{"compound": "KFe2AsS2", "space_group": "No. 63", "method": "DFT-r2SCAN", "total magnetic moment per atom [μB/atom]": 0.00}
{"compound": "Ge2SiO6", "space_group": "No. 5", "method": "r2SCANh", "calculated minimum direct energy gap [eV]": 5.96, "ρ_calc [g/cm³]": 3.78}